First-principles data

optB88-vdW predicts that a (110)-oriented surface of Sc₃Al₂N₅ (I4/mmm) (4.3 Å film) has an EA of 2.3 eV.